[PBEsol on HSE06 geometries] 4H-SiC, interstitial H complexed with a vanadium atom occupying a Si lattice site, 4H polytype, charge 0, spin 1, on the quasi-cubic site of Si, about Cs symmetry, nucleus: H with 1 C at 1.11 Å and 1 V at 1.74 Å, part of the defect, 1.74 Å from the atom with the most spin: ¹H isotropic hyperfine coupling constant = -1.45 MHz, axial component b of the ¹H hyperfine tensor (with A∥ = a + 2b) = 13.3 MHz, Voronoi spin population of the atom = 0.097 electrons
[r2SCAN on HSE06 geometries] AlN, interstitial H complexed with a Li atom occupying an Al lattice site (H_i–Li_Al), charge +1, spin 1, about Cs symmetry, nucleus: H with 1 N at 1.02 Å and 1 Li at 1.91 Å, part of the defect, 2.75 Å from the atom with the most spin (remark: the ground state is unsure): ¹H isotropic hyperfine coupling constant = 1.58 MHz, axial component b of the ¹H hyperfine tensor (with A∥ = a + 2b) = 1.39 MHz, Voronoi spin population of the atom = 0.007 electrons